At the transition-state theory on r2SCAN+rVV10 level, the reaction aniline → NHPh* + H* (dissociative adsorption) on Mo(110) surface, no adsorbates or surface termination groups (surface supercell of 1.12 nm²) (remark: this method missed its lab check on barriers) shows a log10 of the surface reaction rate constant in s⁻¹, starting from the adsorbed state, at 100 °C of 3.2, a log10 of the surface reaction rate constant in s⁻¹, starting from the adsorbed state, at 200 °C of 5.3, a log10 of the surface reaction rate constant in s⁻¹, starting from the adsorbed state, at 300 °C of 6.7 and a log10 of the surface reaction rate constant in s⁻¹, starting from the adsorbed state, at 400 °C of 7.7.

At the HSE06 level, an O vacancy defect in HfZrO$_4$ (Pc) (2Hf+1Zr-coordinated O site (mean 2.11 Å), net spin polarization 0 μB in the +2 charge state and 1 μB in the +1 charge state) (remark: the host also self-traps holes; such energies were too low in their lab check) shows a classical (Franck-Condon) emission energy for radiative hole capture at charge +1 of 2.59 eV and an E$_{abs}$ for hole photoemission to the valence band from q = +2 (vertical) of 4.93 eV.

According to r2SCAN with HSE06 band edges + a polaron self-interaction correction, Li on Zn's site in ZnInGaO4 (R3m) (remark: this method missed its lab check on levels) has a zero-phonon transition energy for electron capture by the q = 0 defect of 2.21 eV, a lattice reorganization energy λ (e⁻ capture, initial q = 0) of 0.85 eV, an average phonon energy ⟨ħω⟩ for electron trapping at a defect of charge 0 of 50 meV, a lower bound on the Huang–Rhys factor S for electron capture in charge state 0 of 16.9, a classical nonradiative multiphonon (NMP) barrier for electron capture in charge state 0 of 0.54 eV and a photoluminescence linewidth at 300 K for recombination of a conduction-band electron with the defect in charge state 0 of 0.56 eV.

According to rev-vdW-DF2, W interstitial within a freestanding 2H-WSe$_2$ monolayer (remark: the same atoms are lower as another defect; such values missed their lab check) has a (0/1+) CTL above the VBM of 0.25 eV, a (0/1+) CTL below the CBM of 1.35 eV, an ε(+1/0) vs. vacuum of -5.06 eV, a (1−/0) CTL above the VBM of 1.58 eV, a (1−/0) CTL below the CBM of 0.01 eV and an ε(0/-1) vs. vacuum of -3.73 eV.

According to RPBE, W self-diffusion along the Σ13 (431)[-111] symmetric tilt grain boundary in bcc W (remark: the same calculation in r2SCAN missed its lab check) has a vacancy migration barrier along [$\bar{1}$11] (W vacancy) of 0.89 eV, a vacancy migration barrier along [2$\bar{5}$7] (W vacancy) of 0.89 eV, a migration energy of the W self-interstitial atom (SIA) in the [$\bar{1}$11] direction of 0.62 eV and a migration energy of the W self-interstitial atom (SIA) in the [2$\bar{5}$7] direction of 0.62 eV.

According to LC-ωPBE-D3(BJ)/SMD//B3LYP-D4, the Si(NH$_2$)-NH + H$_3$PO$_4$ reaction (aq, Si–N cleavage, corner site of the Si$_4$(NH)$_6$ cage model of silicon nitride, other corners bearing H) (direct mechanism with no adduct intermediate, 3 additional explicit waters, etchant concentration 1 mol/L) (remark: this method missed its lab check; the change with temperature is unreliable; ωB97M-V's Si-N barriers are far below those from measured etch rates) has a log10(k$_{Eyring}$/s⁻¹) per bond at 80 °C with 1 mol/L etchant of 10.2 and a log10(k$_{Eyring}$/s⁻¹) per bond at 160 °C with 1 mol/L etchant of 9.6.

At the scalar-relativistic r2SCAN level, the O + Cd system (two neutral atoms in free space) (lowest electronic state found, classical scattering, repulsive part of the potential, Cd projectile on a stationary O target, lab-frame energy) (remark: not checked against measurements) shows a nuclear stopping cross section at 803 eV of 500 eV Å², a nuclear stopping cross section at 2408 eV of 889 eV Å², a nuclear stopping cross section at 8026 eV of 1500 eV Å² and a nuclear stopping cross section at 24079 eV of 2060 eV Å².

At the r2SCAN+rVV10 level, a free-standing (210) film of 9 cation layers cut from rock salt (Fm-3m) MgO (bare) (remark: the same calculation in HSE06 missed its lab check; the k-mesh can miss a band edge) shows an IP (bulk VBM, average of both sides) of 5.64 eV.

At the scalar-relativistic r2SCAN level, an isolated pair of neutral Hg and Pb atoms (lowest electronic state found) shows an E(HOMO) at a distance of 2.8 Å of -4.19 eV.

At the scalar-relativistic CCSD(T) level, the O + Ge system (two neutral atoms in free space) (most stable electronic state found, E = 0 for the dissociated atoms) (remark: not checked against measurements) shows a V(r = 1 Å) of 31.08 eV, a V(r = 1.1 Å) of 13.97 eV, a V(r = 1.2 Å) of 3.869 eV, a V(r = 1.3 Å) of -1.857 eV and a V(r = 1.4 Å) of -4.905 eV.

At the PBE0-D3(BJ)//ωB97X-D3(BJ) level, the gas-phase dissociative ionization e⁻ + TiCl(OMe)3 → Ti(OMe)3 + Cl⁺ + 2 e⁻ (remark: not checked against measurements) shows a thermochemical threshold at 0 K of 17.23 eV.

According to HSE06, a gallium dangling bond back-bonded to three arsenic atoms near the interface of HfO$_2$ with the (110) surface of GaAs (0.9 Å deep in GaAs, from interface 1 at its top (110) face bordering HfO$_2$) (remark: one site in one model) has a net magnetic moment (spin only) in charge state 0 of 1 μB, a d$_{min}$ of the Ga atom (bond to As, q = 0) of 2.491 Å, an IAO atomic charge of Ga for the defect in charge state 0 of -0.05 e and a largest atomic Hirshfeld spin population, on Ga, charge state 0 of 0.45 μB.

At the r2SCAN molecular dynamics level, one impact of a neutral 25 eV Ar atom on Cl/Si(100)-(2×1) (two Cl per dimer, one on each atom) (incident along the normal, on a line that passes 1.91 Å from Si 1.2 Å below the top and 0.14 Å from Si 2.5 Å below the top, slab at 0 K, depths below the host's highest atom, negative above it) (remark: one trajectory, not a mean) shows an E$_{kin}$,proj(t = 557.2 fs) of 0.08 eV.

According to r2SCAN, Mn substituting for Ga at a c-type threading screw dislocation (TSD) in GaN (P6$_3$mc) (pure screw, b = [0001] along its own line, minimum-energy core found, single defect in a cell 10.4 Å long along the line) (remark: this method missed its lab check in Si) has a defect–dislocation interaction energy at E$_F$ = E$_g$/2 above the VBM, attraction counted as positive, charge +1 at the core and 0 in bulk of 1.93 eV, an E$_b$ to the dislocation (q = +1, E$_b$ > 0 attractive) of 2.31 eV, an E$_b$ to the dislocation (q = 0, E$_b$ > 0 attractive) of 1.56 eV and an E$_b$ to the dislocation (q = -1, E$_b$ > 0 attractive) of 1.09 eV.

At the rev-vdW-DF2 level, one Fe atom on free-standing monolayer 1H-TaS2 with O in place of one S of the upper face (at the transition state for passing through) (remark: the path crosses beside the opening) shows an atom height above the monolayer mid-plane of -0.58 Å, a net Bader charge of Fe of 0.33 e, a Hirshfeld-partitioned spin magnetization on Fe of 1.03 μB, a total spin moment of the cell of 1.29 μB, a d$_{min}$(Fe–S) of 2.20 Å and a d$_{min}$(Fe–Ta) of 2.35 Å.

At the r2SCAN-D4//rev-vdW-DF2 level, SnCl$_2$ (solid) (chain structure, space group Pnma, 4 formula units per primitive cell) (remark: the same calculation in rev-vdW-DF2 missed its lab check on differences between like compounds; melting and decomposition are ignored; the crystal's vibrations may need more k-points) shows a log₁₀(P$_{sat}$/Pa) at 25 °C of -7.1, a log₁₀(P$_{sat}$/Pa) at 250 °C of 2.2, a log₁₀(P$_{sat}$/Pa) at 300 °C of 3.3, a log₁₀(P$_{sat}$/Pa) at 350 °C of 4.2 and a T$_{sub}$ at a vapor pressure of 1 Torr of 520 K.

According to ωB97M-V//ωB97X-D3(BJ), the loss of F⁻ from POF on gas-phase electron attachment to leave neutral PO (remark: not checked against measurements) has a thermochemical threshold at 0 K of 2.35 eV.

According to rev-vdW-DF2, IrCl adsorbed on Ir(111) precovered with 5.8 I per nm² (1.03 nm² cell) (remark: this method missed its lab check on clean surfaces) has a formation energy w.r.t. Ir(s) + HCl(g) + H$_2$(g) of 0.30 eV and a change in E$_{ads}$ with respect to the pristine surface (positive = less strongly bound) of 0.28 eV.

According to ωB97M-V/C-PCM//B3LYP-D4, the aqueous oxidation of the Si-C bond of Si(OH)3-CH2SiH3 (a cluster model of SiC or SiCO) by H2O2 (multistep oxidation in 1 M etchant with 3 extra explicit solvent waters) (remark: this method missed its lab check; in ωB97M-V/SMD it lies below a neighboring minimum, so is no barrier from that side) has a ΔG‡(TS1) relative to separated reactants (Si–O formation + 2 H transfers, 25 °C) of 103.3 kJ mol⁻¹.

At the HSE06 level, Ga substituting for Si in 4H-SiC (P6$_3$mc) (Wyckoff 2b site, 4-fold coordinated by C, mean neighbour distance 1.89 Å) (remark: may be too deep; the host's gap may be too narrow; not checked against measurements) shows a (1−/0) CTL above the VBM of 0.33 eV and a (1−/0) CTL below the CBM of 2.81 eV. Experiment gives SiC (4H, P63mc) a defect level above the valence band of 0.3 eV (for Ga, acceptor).

At the RPBE on rescaled rev-vdW-DF2 geometries level, the Ni_Si defect 0.4 Å beneath the Sc-terminated (010) surface of ScSi (axes c < a < b) (remark: the same calculation in rev-vdW-DF2 missed its lab check on pure metals; reference state: run without spin, though it may be magnetic) shows an E$_{seg}$ (vs. equivalent site 5.4 Å deep, negative when this site is preferred) of -0.16 eV.

According to r2SCAN+rVV10//rev-vdW-DF2, cleavage of Al(C$_2$H$_5$)$_2$Br* into Al(C$_2$H$_5$)Br* and C$_2$H$_5$* on γ-TiAl(110) terminated by Al (remark: this method puts whole depositions too far uphill; the slab's lower magnetic state isn't used) has a reaction energy with each species adsorbed separately of 0.03 eV.

At the r2SCAN+rVV10//rev-vdW-DF2 level, an adlayer of dmap on Al-terminated θ-CuAl2(001) (1.83 nm² cell, dmap: 1-dimethylamino-2-propoxide) (remark: not checked against measurements) shows a mean energy of formation per adspecies at a surface density of 0.5 nm⁻², relative to CH$_4$, H$_2$O, NH$_3$ and H$_2$ gases of 2.35 eV, a mean energy of formation per adspecies at a surface density of 1.1 nm⁻², relative to CH$_4$, H$_2$O, NH$_3$ and H$_2$ gases of 2.44 eV, a mean energy of formation per adspecies at a surface density of 1.6 nm⁻², relative to CH$_4$, H$_2$O, NH$_3$ and H$_2$ gases of 2.60 eV, a mean energy of formation per adspecies at a surface density of 2.2 nm⁻², relative to CH$_4$, H$_2$O, NH$_3$ and H$_2$ gases of 2.80 eV, a mean energy of formation per adspecies at a surface density of 2.7 nm⁻², relative to CH$_4$, H$_2$O, NH$_3$ and H$_2$ gases of 2.99 eV and a mean energy of formation per adspecies at a surface density of 3.8 nm⁻², relative to CH$_4$, H$_2$O, NH$_3$ and H$_2$ gases of 3.39 eV.

According to r2SCAN-D4/SMD//B3LYP-D4, the conversion of Si(OH)(NH$_2$)$_2$(OSiH$_3$) and H$_3$PO$_4$ to Si(OH)(NH$_2$)$_2$(OP(O)(OH)$_2$) and SiH$_3$(OH) in aqueous medium (1 M undissociated species in pure water, implicit solvent only) (remark: checked against only a few measurements) has a free-energy change ΔG from reactants to products at 25 °C of -21.1 kJ mol⁻¹.